Calculated properties

According to HISS, ScZrCoSi2 (C2/m) has a density of states within about 0.4 eV of the Fermi energy of 0.308 states/eV per atom.